1. a (111) superlattice of perovskite SrTiO3 and LaScO3, 1 and 1 cation planes in turn, stress-free: r2SCAN+rVV10 (remark: not checked against measurements) energy relative to 0.5 perovskite SrTiO3 + 0.5 perovskite LaScO3 14.3 meV per formula unit